DFT results

GaHfRhSc (space group No. 99) by r2SCAN (remark: metallic, and in good metals electrons carry most of the heat) → K/G 2.75, longitudinal wave velocity 4.36 km s⁻¹, transverse acoustic velocity 2.16 km s⁻¹, average sound velocity 2.42 km s⁻¹, Debye temperature 276 K, minimum lattice thermal conductivity κ_min 0.71 W m⁻¹ K⁻¹
InPd2Te3 (space group No. 164) by r2SCAN+rVV10 → Fermi-level density of states g(EF) in the presence of SOC 0.40 per eV per atom
Cu2GaLaSi (space group No. 107) by r2SCAN → reflectance at 450 nm 44 %, reflectance at 550 nm 45 %, reflectance at 633 nm 51 %, reflectance at 650 nm 52 %
T′-CuLa2O4 by r2SCAN (remark: With all its spins parallel, the crystal lies 41 meV per spin above this order in r2SCAN, which is far less than in the model. So its spins don't follow the model, and none of these values can be relied on) → average spin moment ms per Cu site including the moments it induces 0.59 Bohr magnetons